CdMnSe2 (Pm), +3% biaxial strain in the (100) plane
functional: r2SCAN meta-GGA
longest Cd–X distance (X = first-shell neighbor): 2.697 Å
strain perpendicular to the (100) plane: -2.693 %

VAlO3 (R32), +1.5% biaxial strain in the (0001) plane
functional: AM05
spin polarisation near the Fermi level: 99.96 %
maximum local spin moment: 1.830 Bohr magnetons